Simulation summary

Within r2SCAN+U, Y5W4Mo2O26 (space group P-1) is found to have a Young modulus of 87 GPa.
Within r²SCAN, Sn₇Nb₁₂O₄₄ (space group P1̄) is found to have a Young modulus of 183 GPa.